PBEsol+SOC gives the (100) surface of TaCo4Al3 [I4/mmm] (4.1 Å film) a vacuum work function of 4.90 eV.
r2SCAN+SOC predicts that a (0 1 0)-oriented surface of Mg5Rh6Bi [Cmmm] (6.6 Å thick film) has a vacuum work function of 4.34 eV.
PBEsol gives the (001) surface of Tl2CdGeSe4 [I-42m] (10.0 Å film) a vacuum work function of 5.18 eV.
PBEsol gives a (0 1 0)-oriented surface of Ca2Pd2Ga [C2/c] (5.6 Å thick film) a vacuum work function of 3.19 eV.
r2SCAN predicts that the (001) surface of Co2PtNi8 [C2/m] (5.4 Å film) has a vacuum work function of 4.32 eV.
HSE06 predicts that the (001) surface of IrSbP [P21/c] (5.8 Å film) has a vacuum work function of 4.71 eV.
HSE12s+SOC predicts that a (0 1 0)-oriented surface of NbWMo4 [Cmm2] (8.9 Å thick film) has a vacuum work function of 4.66 eV.
r2SCAN gives the (11-20) surface of Co4NiCu2 [R-3m] (6.2 Å film) a vacuum work function of 4.49 eV.
r2SCAN+SOC gives a (10-10)-oriented surface of Sc3FeIn3Ge2 [P-62m] (6.1 Å thick film) a vacuum work function of 3.81 eV.
r2SCAN+D3(BJ)-ATM predicts that the (001) surface of RuNbO4 [P-421m] (11.5 Å film) has a vacuum work function of 4.67 eV.
rev-vdW-DF2 predicts that a (1 0 0)-oriented surface of CaZn2AlSi [I-4m2] (4.0 Å thick film) (remark: doubtful) has a vacuum work function of 4.48 eV.
LDA predicts that a (001) film of Fe4Al3 (~10 Å slab cut parallel to {100} of the cubic parent structure, with Si occupying the outermost Al sites) has a vacuum work function of 4.61 eV.
PBEsol predicts that a (1 1 0)-oriented surface of Hf2PdCu [P4/mmm] (6.9 Å thick film) has a vacuum work function of 4.02 eV.
r2SCAN gives a (10-11)-oriented surface of La2O3-type uranium sesquinitride (8.3 Å thick film) a vacuum work function of 1.80 eV.
PBEsol gives a (11-20)-oriented surface of Pt3NiAl5 [P3m1] (6.2 Å thick film) a vacuum work function of 4.63 eV.
HSEsol gives a (0 0 1)-oriented surface of FeB-type zirconium monogermanide (13.4 Å thick film) a vacuum work function of 3.76 eV.
HSE06 gives a (11-20)-oriented surface of TiIrGe [P-6m2] (4.2 Å thick film) (remark: doubtful) a vacuum work function of 4.54 eV.
r2SCAN predicts that a (10-11)-oriented surface of TaCo6Ge6 [P6/mmm] (7.5 Å thick film) has a vacuum work function of 4.92 eV.
r2SCAN gives the (010) surface of CoGa2 [Fddd] (6.5 Å film) a vacuum work function of 4.66 eV.
GAM predicts that the neutral tellurium vacancy (site 7 of 9) in a sheet of ordered Hf0.8Zr0.2S0.2Te1.8 (30 atoms per supercell) (remark: doubtful) has a vacuum work function of 4.42 eV.
BEEF-vdW predicts that a (11-20)-oriented surface of Y3PS2 [P-3m1] (7.8 Å thick film) has a vacuum work function of 3.29 eV.
LDA predicts that a (1 0 0)-oriented surface of AgZn4 [C2/m] (11.8 Å thick film) has a vacuum work function of 4.20 eV.
HISS+SOC predicts that a (10-10)-oriented surface of Sc3Pd2Zn3 [P-62m] (6.0 Å thick film) has a vacuum work function of 3.39 eV.
vdW-DF-cx gives a (1 1 0)-oriented surface of FeRh2In [Fm-3m] (8.7 Å thick film) a vacuum work function of 4.44 eV.
PBEsol gives a substitutional lead impurity at the gallium site in a sheet of ordered In0.75Ga0.25Se0.75S0.25 (1 in every 4 substituted) a vacuum work function of 4.96 eV.
LDA predicts that the (110) surface of MnNi3Ga [C2/c] (7.8 Å film) has a vacuum work function of 4.69 eV.
r2SCAN gives a (0001) film of Pt2In3 (~11 Å thick, outermost In replaced by Zn) a vacuum work function of 4.69 eV.
optB88-vdW gives a (0 0 1)-oriented surface of Nb2Ru [I4/mmm] (9.6 Å thick film) a vacuum work function of 4.23 eV.
r2SCAN gives the (100) surface of TbAg2Si2 [I4/mmm] (4.1 Å film) a vacuum work function of 3.96 eV.
r2SCAN+rVV10 gives a (1 0 0)-oriented surface of RuPdO4 [Cmmm] (9.5 Å thick film) a vacuum work function of 6.59 eV.
HISS predicts that a (0 1 0)-oriented surface of Sc2HfNiCu2Al3 [Amm2] (6.0 Å thick film) (remark: doubtful: the k-mesh, or the interpolation on it, may be too coarse) has a vacuum work function of 3.60 eV.
optB88-vdW gives the (010) surface of Sr2ZnGeN [P21/m] (5.6 Å film) a vacuum work function of 2.80 eV.